We ran r2SCAN meta-GGA on a Ga atom (bonded to 5 O; 3.40 Å from the defect) at an O vacancy holding two H (charge 0; as two H on metals; the missing O was bonded to 3 Ga and 1 Zn; nearest metals Ga at 1.7 Å, Ga at 2.0 Å, Ga at 2.4 Å, Zn at 2.7 Å and Ga at 3.5 Å) in a-InGaZnO (In:Ga:Zn = 1:4:1) (remark: such values missed their lab check; a learned potential made the glass) and found that its ⁷¹Ga quadrupolar coupling constant C_Q is 19.2 MHz and its electric field gradient asymmetry parameter is 0.79. When a Ga atom (bonded to 4 O; 3.61 Å from the defect) at an O vacancy (charge 0; the missing O was bonded to 3 In; nearest metals In at 1.5 Å, In at 2.2 Å, In at 2.6 Å, In at 3.5 Å and Zn at 3.5 Å) in a-InGaZnO (In:Ga:Zn = 5:1:6) is calculated with r2SCAN meta-GGA (remark: such values missed their lab check; a learned potential made the glass; includes a lasting rearrangement of the glass), the ⁷¹Ga quadrupolar coupling constant C_Q is 26.1 MHz and the electric field gradient asymmetry parameter is 0.50. We ran r2SCAN meta-GGA on a Ga atom (neighbours O at 1.84, 1.84 and 1.86 Å; H at 1.62 Å; nearest metal Ga at 3.05 Å; 1.62 Å from the defect) at an O vacancy with one H 2.2 Å away (charge -1; as H on metal; the missing O was bonded to 2 Ga and 1 Zn; the metals nearest to the vacant site are Ga at 1.6 Å, Ga at 1.7 Å, Zn at 2.4 Å, Ga at 3.0 Å and Ga at 3.1 Å) in amorphous Ga-Zn oxide (Ga:Zn = 5:1) (remark: such values missed their lab check; a learned potential made the glass; metals trap two of the electrons; the sign means little, as η is near 1) and found that its ⁷¹Ga quadrupolar coupling constant C_Q is -6.1 MHz and its electric field gradient asymmetry parameter is 0.93. We ran HSE06 on r2SCAN geometries on a Ga atom (neighbours O at 1.86, 1.96, 1.97 and 2.31 Å; H at 1.55 Å; nearest metal Zn at 2.84 Å; 1.55 Å from the defect) at an O vacancy holding two H (charge 0; as two H on metals; the missing O was bonded to 1 In and 2 Ga; nearest metals Ga at 2.0 Å, Ga at 2.2 Å, In at 2.7 Å, In at 3.4 Å and In at 3.6 Å) in a-InGaZnO (In:Ga:Zn = 3:1:1) (remark: such values missed their lab check; a learned potential made the glass) and found that its ⁷¹Ga quadrupolar coupling constant C_Q is -36.0 MHz and its electric field gradient asymmetry parameter is 0.35. We ran HSE06 on r2SCAN geometries on a Ga atom (bonded to 4 O; 3.68 Å from the defect) at an O vacancy holding two H (charge 0; as two H on metals; the missing O was bonded to 3 Ga; nearest metals Ga at 1.7 Å, Ga at 2.1 Å, Ga at 2.9 Å, Ga at 3.2 Å and Ga at 3.5 Å) in amorphous Ga2O3 (remark: such values missed their lab check; a learned potential made the glass) and found that its ⁷¹Ga quadrupolar coupling constant C_Q is -26.6 MHz. We ran r2SCAN meta-GGA on a Ga atom (bonded to 5 O; 2.41 Å from the defect) at an O vacancy with two H 4.0 and 5.8 Å away (charge +2; as one H on metal and a hydroxyl; the missing O was bonded to 3 Ga; the metals nearest to the vacant site are Ga at 2.1 Å, Ga at 2.2 Å, Ga at 2.6 Å, Ga at 2.8 Å and Ga at 3.0 Å) in amorphous In-Ga oxide (In:Ga = 1:5) (remark: such values missed their lab check; a learned potential made the glass; includes a lasting rearrangement of the glass) and found that its ⁷¹Ga quadrupolar coupling constant C_Q is -16.1 MHz and its electric field gradient asymmetry parameter is 0.66. We ran HSE06 on r2SCAN geometries on a Ga atom (bonded to 4 O; 3.67 Å from the defect) at interstitial H (charge -1; as a hydroxyl; nearest metals Ga at 2.5 Å, Ga at 2.5 Å, Ga at 2.5 Å, Ga at 2.6 Å and In at 2.8 Å) in amorphous ternary oxide containing indium and gallium in a mole ratio of 1 to 2 (remark: such values missed their lab check; a learned potential made the glass; metals trap two of the electrons, and in HSE06 such forms are almost never as stable as charge +1; includes a lasting rearrangement of the glass) and found that its ⁷¹Ga quadrupolar coupling constant C_Q is 15.1 MHz. When a Ga atom (bonded to 4 O at 1.82 to 1.87 Å) in a-InGaZnO (In:Ga:Zn = 1:2:1) (pristine, quenched model 5) is calculated with HSE06 on r2SCAN geometries (remark: such values missed their lab check; a learned potential made the glass), the ⁷¹Ga quadrupolar coupling constant C_Q is 17.5 MHz.